Q: What does DFT-PBEsol give for NiPd₂In₃ in P3m1, #156?
A: The near-Fermi-level density of states (DOS, window half-width ≈ 0.2 eV) is 0.516 states/eV per atom.

Q: What does DFT-HSE06 give for Sr₂Pt₃CdSb₄ in P4̄m2, #115?
A: The near-Fermi-level density of states (DOS, window half-width ≈ 0.2 eV) is 0.221 states/eV per atom.

Q: What does DFT-PBEsol give for Fe₇Mn₃ in P3m1, #156?
A: The near-Fermi-level density of states (DOS, window half-width ≈ 0.2 eV) is 1.220 states/eV per atom.

Task: estimate the vdW-DF2 result for AgCuAuSn in Pmmm.
Answer: near-Fermi-level density of states (DOS, window half-width ≈ 0.2 eV) 0.292 states/eV per atom